[r2SCAN on HSE06 geometries] wurtzite AlN [P6₃mc, #186], (Hᵢ + Be_Al) complex, charge -1, spin 1/2, about Cs symmetry, nucleus: Al with 4 N at 1.90 to 1.92 Å and 1 H at 2.05 Å, 2.05 Å from the atom with the most spin (remark: this charge is never the stable one; the sign means little, as η is near 1): e²qQ/h of ²⁷Al = -1.82 MHz